Computed values

Calculations on Mo3WN2 (Pmm2) with r²SCAN yield an average distance from W to its 2 nearest neighbors of 2.128 Å.